Computed values

Formula  System  Theory  Remark  Result
interstitial O in amorphous InGaZnO4 (cooling rate of 270 × 10¹² K/s)  at a site where it rests at charge 0 as a peroxide ion, with O bonded to Zn at 1.91 Å, Ga at 2.05 Å, and O bonded to Ga at 1.98 Å, Zn at 1.99 Å  HSE06  a learned potential made the glass; not checked against measurements, and a related check on crystals missed; one site in one model  ε(−2/0) − Ev 1.35 eV
a vacancy of Se beside a vacancy of Se across the layer in free-standing monolayer SnSe (puckered)  -  r²SCAN+rVV10+SOC  one charge is never the lowest in HSE06 (negative U); an unsure charge correction; such values missed their lab check  ε(+1/+2) − Ev 0.26 eV; Ec − ε(+1/+2) 1.04 eV; (+2/+1) charge transition level relative to the vacuum level -4.39 eV